crystal  space group  system  functional  remark  result  observed
ZrMoO4  I41/amd  -  MACE-MPA-0 (machine-learned potential)  -  elastic constant C44 68.86 GPa; Poisson's ratio from the Hill-averaged bulk and shear moduli 0.318; longitudinal sound speed in the polycrystalline material 7.952 km/s; transverse sound velocity vt of the polycrystalline aggregate 4.105 km/s; θD from elastic constants 613.8 K  -
ScAlGe  Cmcm  (100) surface, 9.8 Å film  r²SCAN+rVV10  doubtful: it includes the strain energy of another functional's geometry  surface energy σ 1.48 J m-2  -
Hf2TiS4Se2  C2/m  sheet, 2 layers  HSE06+D3  -  EA 5.22 eV  -
W3Al8  C2/m  (100) surface, 13.4 Å film  EV93  -  vacuum work function 3.86 eV  -
Sc2InN3  No. 59  (010) face, 6.8 Å thick film  DFT (PBEsol)  -  calculated minimum direct energy gap 1.419 eV  -
Ni  No. 225  (111) face, 6.0 Å thick film  MEAM (force field)  -  surface energy σ 1.63 J m-2  Ni (Fm-3m): mean surface energy = 2.28 J/m²
Sn2PbSi3C4Ge2  No. 1  -  DFT-LDA  doubtful: it includes the strain energy of another functional's geometry  enthalpy of mixing ΔH_mix from the Cm end members Sn3Si3C4Ge2 and Pb3Si3C4Ge2 30.06 meV/atom  -
Hf4SnSe10  C2/m  neutral Sn interstitial, 30-atom cell, from the pure elements  HSE06+D3(BJ)  doubtful: it includes the strain energy of another functional's geometry  ΔEf 0.02 eV  -
GeSeTe  No. 25  two-dimensional crystal, 1L  DFT-LDA  doubtful  vacuum work function 4.34 eV  -
TaNb4C5  R-3m  neutral C vacancy (site 2 of 3), 40-atom cell  HISS  -  electronic density of states near the Fermi level (within about 0.4 eV) 0.292 states/eV per atom  -
Ti3V  Cmcm  (110) surface, 10.8 Å film  DFT-LDA  -  electronic density of states near the Fermi level (within about 0.2 eV) 1.461 states/eV per atom  -
monoclinic CaGe2O5  -  substitutional vanadium on the germanium site (6-fold site), 1-in-8 replacement  r²SCAN+rVV10  -  total magnetization of the cell 1 μ_B; maximum atom-resolved spin moment 0.838 μ_B  -
FeCo6Pd  No. 156  -  DFT (PBEsol)  -  lowest zone-center optical phonon frequency (negative if imaginary) 37.97 cm-1  -
Ba4In2O  No. 11  neutral V(O), 28-site supercell  DFT (PBEsol)  -  electronic density of states near the Fermi level (within about 0.4 eV) 0.876 states/eV per atom  -
Sc3NiCu2  No. 65  (010) face, 13.4 Å thick film  MACE-MPA-0 (machine-learned potential)  -  surface energy σ 1.15 J m-2  -
V4Pd  No. 69  (100) face, 10.7 Å thick film  WC  -  vacuum work function 3.59 eV  -